{"compound": "CdZnTeSe", "space_group": "Pmm2, orthorhombic", "method": "PBE+D3", "remark": "doubtful: it includes the strain energy of another functional's geometry", "energy of mixing ΔE_mix (reference states: CdZnTe₂ and CdZnSe₂, both in space group P4̄m2) [meV per atom]": 18.07}